Calculated properties

ωB97M-V//r²SCAN+rVV10 gives the reaction Ga(C2H5)3(g) → Ga(C2H5)2* + C2H5* (dissociative adsorption; Ga(C2H5)2 goes to the As atom and C2H5 to the Ga atom) at two bonded surface atoms (bare Ga and bare As) on clean GaAs(110) (1.35 nm² cell) (remark: not checked against measurements) an E_ads before reaction (negative = bound) of -1.31 eV and a reaction energy ΔE, separated reactants → product of -1.66 eV.

r²SCAN+rVV10 gives the etch step (*Si)CF3 + F(g) → *Si• + CF4(g) (F• breaking the last C-Si back bond, from the C side; once the site has reacted with 2 F2; C in place of the reacting Si atom) on Si(100)-(2×1) passivated with one F per dimer atom (two per dimer) (cell area 1.18 nm²) (remark: not checked against measurements) an E_ads before reaction (negative = bound) of -0.19 eV and a ΔE_r from isolated reactants to desorbed products of -3.17 eV.

RPBE//r²SCAN+rVV10 predicts that the reaction O-Cu(dmap)* + H2O → O-Cu(OH)* + Hdmap (co-reactant's ligand exchange; following O-H* + Cu(dmap)2 → O-Cu(dmap)* + Hdmap; the grafted Cu is bonded to one O and one OH of the surface; dmap = 1-dimethylamino-2-propoxo) on low-cristobalite SiO2(101) with 4.9 single silanol groups per square nanometre (surface supercell of 1.63 nm²) (remark: not checked against measurements; the reference surface relaxed to a lower form) has an E_ads before reaction (negative = bound) of -0.38 eV, a reaction energy after desorption of the gaseous product, relative to the separated reactants of 0.58 eV, a reaction energy from separated reactants to adsorbed products, before desorption of 0.04 eV and a desorption energy E_des (gaseous product) of 0.54 eV.

RPBE//r²SCAN+rVV10 predicts that the reaction O-Ti(NMe2)3* + H2O → O-Ti(NMe2)2(OH)* + HNMe2 (co-reactant's ligand exchange; following O-H* + Ti(NMe2)4 → O-Ti(NMe2)3* + HNMe2; the grafted Ti is bonded to two O and one OH of the surface) on hydroxylated monoclinic ZrO2(001) surface bearing 7.5 bridging OH per nm² (simulation cell of area 1.07 nm²) (remark: not checked against measurements) has an adsorption energy E_ads of the reactant (negative = exothermic) of -0.20 eV, a ΔE from infinitely separated reactants to infinitely separated products of -1.17 eV, a reaction energy from separated reactants to separated products at the most favorable site found of -1.76 eV, a reaction energy from isolated reactants to adsorbed products (before desorption) of -1.11 eV and a desorption energy of the gaseous byproduct of -0.07 eV.

HSE06-D3(BJ)//r²SCAN+rVV10 with a ωB97M-V cluster correction gives the reaction N-Zr(C5H5)(NMe2)2* + N2H4 → N-Zr(C5H5)(NMe2)(NHNH2)* + HNMe2 (co-reactant's ligand exchange; following N-H* + ZrCp(NMe2)3 → N-Zr(C5H5)(NMe2)2* + HNMe2; the grafted Zr is bonded to one NH of the surface) on β-Si3N4(0001) with 6.0 NH2 and 6.0 NH per nm² (1.50 nm² cell) (remark: not checked against measurements) an adsorption energy E_ads of the reactant (negative = exothermic) of -0.49 eV, a ΔE from infinitely separated reactants to infinitely separated products of 0.05 eV, a reaction energy from isolated reactants to adsorbed products (before desorption) of -0.11 eV and a desorption energy of the gaseous byproduct of 0.16 eV.

HSE06-D3(BJ)//r²SCAN+rVV10 gives the ligand transfer F* + SiH2Cl2 → Cl* + SiH2FCl, which hands Cl to a top Zn atom (originally bonded to 4 F and 1 O) on fluorinated wurtzite ZnO(10-10), with 11.9 F per nm² (1.34 nm² cell) (remark: not checked against measurements; the surface is metastable, as it has a lower form) an E_ads before reaction (negative = bound) of -0.54 eV, a ΔE_r from isolated reactants to desorbed products of -1.01 eV, a reaction energy from the separated reactants to the adsorbed products, before desorption of -1.56 eV and a desorption energy of the product molecule of 0.55 eV.

ωB97M-V//r²SCAN+rVV10 gives the ligand transfer F* + BCl3 → Cl* + BFCl2, which hands Cl to a top Al atom (originally bonded to 5 F; already with 2 Cl in place of as many F) on (01-12) surface of α-AlF3 at its pentacoordinate site (cell area 1.92 nm²) (remark: not checked against measurements) an E_ads before reaction (negative = bound) of -1.12 eV.

r²SCAN+rVV10 predicts that the reaction O-H* + SiH3(NiPr2) → O-SiH3* + HNiPr2 (first ligand exchange) on Si0.5Ge0.5(100) with OH-terminated Si and H-terminated Ge on every dimer, on alternate sides of the row (surface supercell of 1.22 nm²) (remark: not checked against measurements; one random arrangement of the alloy) has an E_ads before reaction (negative = bound) of -0.73 eV, a reaction energy after desorption of the gaseous product, relative to the separated reactants of -0.84 eV, a reaction energy from separated reactants to adsorbed products, before desorption of -1.19 eV and a desorption energy E_des (gaseous product) of 0.34 eV.

rev-vdW-DF2//r²SCAN+rVV10 predicts that the reaction N-TiF3* + NH3 → N-TiF2(NH2)* + HF (co-reactant's ligand exchange; following N-H* + TiF4 → N-TiF3* + HF; the grafted Ti is bonded to one N of the surface) on TiN(111) capped by a complete NH layer occupying the next N layer's sites (surface supercell of 0.93 nm²) (remark: not checked against measurements) has an E_ads before reaction (negative = bound) of -0.42 eV, a reaction energy after desorption of the gaseous product, relative to the separated reactants of 1.26 eV, a reaction energy from separated reactants to adsorbed products, before desorption of 0.64 eV and a desorption energy E_des (gaseous product) of 0.62 eV.

rev-vdW-DF2//r²SCAN+rVV10 gives the reaction SiH2Cl2(g) → SiH2Cl* + Cl* (dissociative adsorption; SiH2Cl goes to the Ge atom and Cl to the Sn atom) at neighbouring atoms of two dimers in one row (bare Ge and bare Sn) on otherwise H-passivated Ge(001)-2×1 surface (surface supercell of 2.56 nm²) (remark: not checked against measurements) an E_ads before reaction (negative = bound) of -0.44 eV and a reaction energy ΔE, separated reactants → product of -1.28 eV.

HSE06-D3(BJ)//r²SCAN+rVV10 predicts that the ligand transfer F* + SOCl2 → Cl* + SOFCl, which hands Cl to a top In atom (originally bonded to 6 F) on InF3(01-12) (cell area 1.17 nm²) (remark: not checked against measurements) has an E_ads before reaction (negative = bound) of -0.60 eV, a ΔE_r from isolated reactants to desorbed products of -0.46 eV, a reaction energy from the separated reactants to the adsorbed products, before desorption of -0.56 eV and a desorption energy of the product molecule of 0.10 eV.

HSE06-D3(BJ)//r²SCAN+rVV10 predicts that the ligand transfer F* + Si(CH3)3(OCH3) → OCH3* + SiF(CH3)3, which hands OCH3 to a top Li atom (originally bonded to 5 F) on LiF(100) (cell area 1.18 nm²) (remark: not checked against measurements) has an E_ads before reaction (negative = bound) of -0.77 eV and an overall reaction energy for the lowest-energy surface structure found, separated reactants to separated products of 0.38 eV.

r²SCAN+rVV10 gives the etch step CF3I(g) → CF3 (on 1 O) + I (on 1 Al), with the surface's O-Al and O-Al formed (CF3I breaking its C-I bond) on pristine (0001) facet of α-Al2O3 (in-plane cell area of 1.37 nm²) (remark: not checked against measurements) an adsorption energy E_ads before reaction (negative = exothermic) of -0.66 eV and a ΔE (separated reactants → product) of -1.67 eV.

HSE06-D3(BJ)//r²SCAN+rVV10 gives the reaction B(CH3)3(g) → B(CH3)2* + CH3* (dissociative adsorption) at two bonded surface atoms (bare Ge and bare Ge) on Ge(110) surface with its remaining dangling bonds terminated by H (surface supercell of 1.36 nm²) (remark: not checked against measurements) an E_ads before reaction (negative = bound) of -0.46 eV and a reaction energy ΔE, separated reactants → product of -1.29 eV.

rev-vdW-DF2//r²SCAN+rVV10 gives the ligand transfer F* + Hacac → acac* + HF, which hands acac to a top Al atom (originally bonded to 3 N and 3 F) on AlN(0001), with three F for every four top Al atoms (1.33 nm² cell) (remark: not checked against measurements; the polar slab has an unscreened field) an E_ads before reaction (negative = bound) of -3.30 eV, a reaction energy from the separated reactants to the adsorbed products, before desorption of -3.18 eV and an overall reaction energy for the lowest-energy surface structure found, separated reactants to separated products of -1.87 eV.

ωB97M-V//r²SCAN+rVV10 gives the reaction O-H* + AlMe3 → O-AlMe2* + CH4 (first ligand exchange) on GaN(0001):OH/H2O (3:1 over the surface Ga atoms) (surface supercell of 1.05 nm²) (remark: not checked against measurements; other bonds change too; the polar slab has an unscreened field) an E_ads before reaction (negative = bound) of -1.29 eV.